Simulation summary

Q: What does r2SCAN give for AlLa₆Si₂ (Immm, #71)?
A: The density is 5.50 g/cm³, the energy above competing phases is 20 meV/atom, the cohesive energy is 4.55 eV/atom and the states at Fermi level is 0.80 per eV per atom.

Q: What does r2SCAN give for Ag2HgSnTe3S (Cm)?
A: The density is 6.29 g/cm³, the energy above competing phases is 27 meV/atom and the cohesive energy is 2.59 eV/atom.